Ge3SSeTe [Cm, monoclinic] by WC -> volume 23.2 Å³/atom
Ni4Co2AuIn3 [Pm] by DFT (r2SCAN) -> calculated band gap 0.00 eV
Pt2VS6 [C2/m, monoclinic], same cell size and shape as Pt2TaS6 by rVV10 -> mean distance to the nearest neighbour 2.426 Å, mean distance from the V site to its 6 nearest neighbours 2.432 Å
C7H7NO3S [P-1, triclinic] by HSE06+D3 -> calculated band gap 2.96 eV
LiLa2AuO2Te2 [P-4m2, tetragonal] by TM -> formation energy -2.13 eV/atom
Ag2HgSnS4 [Ama2, orthorhombic] by PBE0 -> calculated band gap 1.34 eV [measured: Ag2HgSnS4 (orthorhombic): band gap 1.38 eV (298 K)]
MnFe2Pt2Co5 [P4/mmm, tetragonal] by DFT (r2SCAN) -> density of states within about 0.2 eV of the Fermi level 0.497 states/eV per atom, spin polarisation near the Fermi level -51.92 %, largest spin moment on one atom 3.524 μB
Ni2Pd4Cu3Al3 [P3m1, trigonal] by DFT (r2SCAN) -> density 8.647 g/cm³, mean distance to the nearest neighbour 2.479 Å, lattice constant a 4.186 Å, lattice constant c 10.31 Å, mean distance from the Al site to its first shell of neighbours 2.636 Å
Pb4HgO5 [I4/m] by SevenNet-0 (machine-learned potential) -> volume 18.1 Å³/atom
MgPtPd2 [P4/mmm] by LDA+SOC (remark: doubtful: it includes the strain energy of another functional's geometry) -> formation energy -0.49 eV/atom
Ca2Pt [R-3m, rhombohedral], same cell size and shape as Ba2Pt by DFT (PBEsol) -> mean distance to the nearest neighbour 2.919 Å, mean distance from the Ca site to its 3 nearest neighbours 2.919 Å
Al5N2P2Bi [I-4m2] by PET-OMat-S (machine-learned potential) (remark: without LO-TO splitting) -> highest zone-center phonon 567 cm-1
CaAg2Se2 [P-3m1, trigonal] by hybrid DFT (HSE06) -> electron effective mass 0.15 m_e
Cu2ZnSnS3Se [Cc, monoclinic] by hybrid DFT (HSE06) -> density of states within about 0.4 eV of the Fermi level 0.129 states/eV per atom
B6P2AsSb3 [P3m1, trigonal] by DFT (r2SCAN) -> formation energy 0.14 eV/atom
Nb3Mo3PbGe [R3, rhombohedral] by DFT (r2SCAN) -> density of states within about 0.2 eV of the Fermi level 0.423 states/eV per atom, shear modulus (Hill average) 97.61 GPa, Young's modulus (Hill average) 252.5 GPa, elastic constant C11 330.0 GPa, elastic constant C12 135.7 GPa, elastic constant C13 147.4 GPa